With r2SCAN, we obtain for Ac4AsPH4Br2 (C2/m) a mean distance from P to its 12 nearest neighbours of 3.221 Å and a mean distance from As to its 12 nearest neighbours of 3.232 Å.